DFT results

Formula; Symmetry; System; Functional; Activation energy of oxygen self-diffusion with 2% vacancies on the oxygen sublattice from molecular dynamics with a universal machine-learning interatomic potential [eV]
barium lanthanum oxide Ba₃La₄O₉; #146; element: O, temperature: 1200, vacancies: 2; PET-MAD, by classical dynamics; 1.29
barium hafnium zirconium oxide Ba₂HfZrO₆; #225; element: O, temperature: 1200, vacancies: 2; PET-MAD, by classical dynamics; 0.77
Ba2ZrSnO6; Fm-3m; element: O, temperature: 1200, vacancies: 2; PET-MAD, by classical dynamics; 1.36